First-principles data

Task: estimate the DFT-r2SCAN result for the (001) surface plane of MgNi<sub>2</sub>O<sub>3</sub>(O<sub>2</sub>) (Cmcm, no. 63) (O termination above Ni).
Answer: electron work function 5.55 eV

Q: What does r2SCAN with HSE06 band edges give for a P self-interstitial in InAlP<sub>2</sub> (P-4m2, no. 115)?
A: The unpaired-electron count n<sub>unp</sub> at a net charge of +1 is 0.00, the unpaired-electron count n<sub>unp</sub> at a net charge of 0 is 1 and the unpaired-electron count n<sub>unp</sub> at a net charge of -1 is 0.00.

Task: estimate the DFT-HSE06 result for vanadium (V, which isn't a vacancy) on Si's site next to interstitial H in 4H-SiC (P63mc).
Answer: pairing energy (p-type limit, E<sub>F</sub> = E<sub>v</sub>, > 0 is attractive) 0.48 eV, pairing energy (E<sub>F</sub> = E<sub>v</sub> + E<sub>g</sub>/2, > 0 is attractive) 1.22 eV, pairing energy (n-type limit, E<sub>F</sub> = E<sub>c</sub>, > 0 is attractive) 0.35 eV and pairing energy (neutral defects, > 0 is attractive) 1.99 eV

Q: What does DFT-r2SCAN give for the (111) surface plane of Ba<sub>3</sub>Ga<sub>2</sub>N<sub>4</sub> (Pnna, no. 52) (Ba termination above Ga and N)?
A: The specific surface energy is 0.71 J/m2.

Q: What does r2SCAN+rVV10 with HSE06 band edges give for Cr substituting for Cd in Cd<sub>2</sub>SeS (P3m1, no. 156) (Wyck. 1b, frac. coords. 1/3 2/3 0.48)?
A: The zero-phonon line (ZPL) for hole capture at q = 0 is 0.92 eV, the E<sub>rel</sub> (h⁺ capture at q = 0) is 0.30 eV, the avg. phonon energy (h⁺ capture at q = 0) is 23 meV, the lower limit of the Huang-Rhys parameter for hole capture at q = 0 is 12.9, the classical barrier for nonradiative hole capture in charge state 0 is 0.32 eV and the luminescence band maximum for radiative capture of a hole by the defect with charge 0 is 0.62 eV.

Q: What does DFT-HSE06 give for Zr substituting for Hf complexed with Y substituting for Hf in polar orthorhombic hafnium oxide (Pca2<sub>1</sub>, no. 29)?
A: The (+/0) donor level above the valence band is 0.47 eV, the (+/0) donor level below the conduction band is 5.62 eV, the (0/-) acceptor level above the valence band is 0.57 eV and the (0/-) acceptor level below the conduction band is 5.51 eV.

Q: What does r2SCAN with HSE06 band edges give for a Si monovacancy in orthorhombic barium metasilicate?
A: The (-/2-) double acceptor level above the valence band is 3.31 eV, the (-/2-) double acceptor level below the conduction band is 3.07 eV, the (2-/4-) transition level above the valence band is 4.16 eV and the (2-/4-) transition level below the conduction band is 2.22 eV.

Task: estimate the r2SCAN with HSE06 band edges result for Cd vacancy in CdGeN2 (I-42d).
Answer: (-/2-) double acceptor level above the valence band 1.21 eV and (-/2-) double acceptor level below the conduction band 0.81 eV